monoclinic AlTaO₄ (aluminium tantalate) [P2/c, no. 13] by revPBE (remark: doubtful: it includes the strain energy of another functional's geometry) => ΔE relative to P4̄m2 -207.0 meV atom⁻¹
monoclinic LuTaO₄ (lutetium orthotantalate) [P2/c, no. 13] by rVV10 (remark: doubtful: it includes the strain energy of another functional's geometry) => ΔE relative to P4̄m2 -169.1 meV atom⁻¹
tetragonal ordered Hf₀.₅Zr₀.₅O₂ [I4₁/a, no. 88] by SevenNet-0 (machine-learned potential) => ΔE relative to P4̄m2 -2.05 meV atom⁻¹
M-yttrium orthotantalate [C2/c, no. 15] by PBE (remark: doubtful: it includes the strain energy of another functional's geometry) => ΔE relative to P4̄m2 -248.4 meV atom⁻¹
HfTiO4 [Cmmm] by PBEsol => ΔE relative to P4̄m2 -56.51 meV atom⁻¹
HfSnO4 [P21/c] by SevenNet-0 (machine-learned potential) => ΔE relative to P4̄m2 -80.08 meV atom⁻¹
ScTaO4 [C2/c] by r2SCAN+D3(BJ) => ΔE relative to P4̄m2 -89.35 meV atom⁻¹
tetragonal YNbO₄ (yttrium orthoniobate) [P4/nbm, no. 125] by PBE (remark: doubtful: it includes the strain energy of another functional's geometry) => ΔE relative to P4̄m2 -233.2 meV atom⁻¹
Cd2SeTe [R3m] by MACE-MPA-0 (machine-learned potential) => ΔE relative to P4̄m2 -0.66 meV atom⁻¹